At the PBE0-D3(BJ) level, gaseous ScHCl2 shows a total dipole moment of 0.28 D, a HOMO energy, E_HOMO of -8.31 eV, a computed HOMO/LUMO gap, ΔEH-L of 5.36 eV, a ZPVE of 19.1 kJ/mol, a S°(298 K) of 310 J/(mol K) and a strongest IR band position (harmonic) of 1628 cm⁻¹.
According to scalar-relativistic r²SCAN, an isolated P⁰–Hf⁰ atom pair (most stable electronic state found, plus sign indicates excess positive charge on the Hf side) has a μ at 0.6 Å separation of 3.49 D, a μ at 0.7 Å separation of 3.37 D, a μ at 0.8 Å separation of 3.18 D, a μ at 0.9 Å separation of 2.82 D, a μ at 1 Å separation of 1.73 D and a μ at 1.1 Å separation of 1.92 D.
According to ωB97M-V without VV10//ωB97X-D3(BJ), gaseous NbF5(OH2) (name: aquapentafluoroniobium) has a total dipole moment of 4.00 D.
At the rev-vdW-DF2 level, gaseous Ru(C11H16N)2 (from the crystal with space group P21212, 2 formula units per primitive cell, hypothetical packing copied from the Fe analogue) shows a total dipole moment of 2.85 D and an average Ru-C bond distance of 2.202 angstrom.
At the scalar-relativistic r²SCAN level, an isolated Ne⁰–Ga⁰ atom pair (most stable electronic state found, plus sign indicates excess positive charge on the Ga side) shows a μ at 1.6 Å separation of -2.74 D, a μ at 1.8 Å separation of -2.13 D, a μ at 2 Å separation of -1.56 D, a μ at 2.2 Å separation of -1.09 D, a μ at 2.4 Å separation of -0.73 D and a μ at 2.6 Å separation of -0.48 D.
At the ωB97M-V without VV10//ωB97X-D3(BJ) level, gaseous GeCl3(OSiMe3) (name: trichloro(trimethylsiloxy)germane) shows a total dipole moment of 2.04 D.
At the scalar-relativistic r²SCAN level, an isolated Ni⁰–Rh⁰ atom pair (most stable electronic state found, plus sign indicates excess positive charge on the Rh side) shows a μ at 0.3 Å separation of 1.34 D, a μ at 0.35 Å separation of 2.29 D, a μ at 0.4 Å separation of 2.70 D, a μ at 0.45 Å separation of 2.95 D, a μ at 0.5 Å separation of 5.45 D and a μ at 0.6 Å separation of 0.72 D.
At the ωB97X-D3(BJ) level, gaseous IrH(CH2CHCHCH2) shows a permanent dipole moment of 2.57 D.
At the ωB97M-V without VV10//ωB97X-D3(BJ) level, gaseous Ru(acac)(CO)2 (name: (acetylacetonato)dicarbonylruthenium) shows a total dipole moment of 3.49 D.
According to PBE0-D3(BJ), gaseous [InH3]2 has a total dipole moment of 0.00 D, a HOMO energy, E_HOMO of -8.41 eV, a computed HOMO/LUMO gap, ΔEH-L of 7.06 eV, a ZPVE of 99.9 kJ/mol, a S°(298 K) of 321 J/(mol K) and a strongest IR band position (harmonic) of 1219 cm⁻¹.
At the PBE0-D3(BJ) level, gaseous NbBr2 shows a total dipole moment of 0.51 D, a HOMO energy, E_HOMO of -6.46 eV, a computed HOMO/LUMO gap, ΔEH-L of 3.33 eV, a ZPVE of 3.4 kJ/mol, a S°(298 K) of 328 J/(mol K) and a strongest IR band position (harmonic) of 324 cm⁻¹.
At the ωB97M-V without VV10//ωB97X-D3(BJ) level, gaseous GeMeCl2 (name: dichloro(methyl)germanium) shows a total dipole moment of 2.79 D.
At the PBE0-D3(BJ) level, gaseous ReCp(CO)2(SMe2) shows a total dipole moment of 4.28 D, a HOMO energy, E_HOMO of -5.64 eV, a computed HOMO/LUMO gap, ΔEH-L of 5.26 eV, a ZPVE of 473.2 kJ/mol, a S°(298 K) of 507 J/(mol K) and a strongest IR band position (harmonic) of 1980 cm⁻¹.
At the scalar-relativistic r²SCAN level, an isolated Be⁰–C⁰ atom pair (most stable electronic state found, plus sign indicates excess positive charge on the C side) shows a μ at 1.2 Å separation of -4.11 D, a μ at 1.3 Å separation of 0.90 D and a μ at 1.4 Å separation of 0.65 D.
At the scalar-relativistic r²SCAN level, an isolated C⁰–Sc⁰ atom pair (most stable electronic state found, plus sign indicates excess positive charge on the Sc side) shows a μ at 1.4 Å separation of 5.58 D and a μ at 1.5 Å separation of 5.97 D.
According to ωB97M-V without VV10//ωB97X-D3(BJ), gaseous SeOBr (name: bromooxoselenium) has a total dipole moment of 2.31 D.
At the scalar-relativistic r²SCAN level, an isolated S⁰–Tl⁰ atom pair (most stable electronic state found, plus sign indicates excess positive charge on the Tl side) shows a μ at 1.3 Å separation of 0.44 D, a μ at 1.4 Å separation of 0.58 D, a μ at 1.5 Å separation of 0.82 D, a μ at 1.6 Å separation of 1.15 D, a μ at 1.8 Å separation of 1.94 D and a μ at 2 Å separation of 2.77 D.
At the ωB97M-V without VV10//ωB97X-D3(BJ) level, gaseous BMe (name: methylboron) shows a total dipole moment of 2.78 D.
At the ωB97M-V without VV10//ωB97X-D3(BJ) level, gaseous GeMe3Br (name: bromotrimethylgermane) shows a total dipole moment of 2.93 D.
According to ωB97M-V without VV10//ωB97X-D3(BJ), gaseous GeH2Br (name: bromogermyl radical) has a total dipole moment of 1.72 D.
At the PBE0-D3(BJ) level, gaseous SnH2F2 shows a total dipole moment of 3.46 D, a HOMO energy, E_HOMO of -9.89 eV, a computed HOMO/LUMO gap, ΔEH-L of 8.82 eV, a ZPVE of 45.9 kJ/mol, a S°(298 K) of 292 J/(mol K) and a strongest IR band position (harmonic) of 620 cm⁻¹.
At the ωB97M-V without VV10//ωB97X-D3(BJ) level, gaseous Ir(NH2)2 (name: diamidoiridium) shows a total dipole moment of 1.23 D.
At the ωB97X-D3(BJ) level, gaseous Mo(CH2CHCH2)Cl(CO)2 shows a permanent dipole moment of 4.40 D.
At the PBE0-D3(BJ) level, gaseous Se(CF3)Cl shows a total dipole moment of 1.05 D, a HOMO energy, E_HOMO of -7.48 eV, a computed HOMO/LUMO gap, ΔEH-L of 4.85 eV, a ZPVE of 41.1 kJ/mol, a S°(298 K) of 349 J/(mol K) and a strongest IR band position (harmonic) of 1116 cm⁻¹.
According to scalar-relativistic r²SCAN, an isolated Si⁰–Ge⁰ atom pair (most stable electronic state found, plus sign indicates excess positive charge on the Ge side) has a μ at 1.1 Å separation of -0.07 D, a μ at 1.2 Å separation of -0.06 D, a μ at 1.3 Å separation of -0.05 D, a μ at 1.4 Å separation of -0.03 D, a μ at 1.5 Å separation of -0.03 D and a μ at 1.6 Å separation of -0.02 D.
At the scalar-relativistic r²SCAN level, an isolated Ge⁰–Sr⁰ atom pair (most stable electronic state found, plus sign indicates excess positive charge on the Sr side) shows a μ at 2.2 Å separation of 5.59 D, a μ at 2.4 Å separation of 2.84 D and a μ at 2.6 Å separation of 3.56 D.
According to scalar-relativistic r²SCAN, an isolated C⁰–Al⁰ atom pair (most stable electronic state found, plus sign indicates excess positive charge on the Al side) has a μ at 1.3 Å separation of 2.17 D, a μ at 1.4 Å separation of 2.43 D, a μ at 1.5 Å separation of 2.65 D and a μ at 1.6 Å separation of 0.69 D.
According to ωB97X-D3(BJ), gaseous Hf(CH2SiH2CH2SiH2N(CH3)2)(N(CH3)2)3 has a permanent dipole moment of 3.04 D.
According to ωB97M-V without VV10//ωB97X-D3(BJ), gaseous FeCl2 (name: iron dichloride) has a total dipole moment of 0.00 D.
At the scalar-relativistic r²SCAN level, an isolated pair of neutral He and Ca atoms (lowest electronic state found, positive if the Ca end is positive) shows a μ at 3.25 Å separation of -0.87 D, a μ at 3.5 Å separation of -0.60 D and a μ at 3.75 Å separation of -0.41 D.
At the scalar-relativistic r²SCAN level, an isolated pair of neutral Sr and Cs atoms (lowest electronic state found, positive if the Cs end is positive) shows a μ at 0.35 Å separation of -1.84 D, a μ at 0.4 Å separation of 0.17 D, a μ at 0.45 Å separation of -1.39 D, a μ at 0.5 Å separation of -2.20 D, a μ at 0.6 Å separation of -2.04 D and a μ at 0.7 Å separation of 0.68 D.
At the ωB97X-D3(BJ) level, gaseous Si(OH)3(NH2) shows a permanent dipole moment of 1.05 D.